Simulation summary

formula	space group	case	method	result
InAl2N2P	Cm	neutral P vacancy (next to 4 Al), 36-atom cell	mBEEF	net spin moment of the cell 1 μB; largest spin moment on one atom 0.118 μB
MoPd4	I4/m	neutral Mo-on-Pd antisite, 30-atom cell, Mo-rich	PET-OMat-S (machine-learned potential)	formation energy 0.5 eV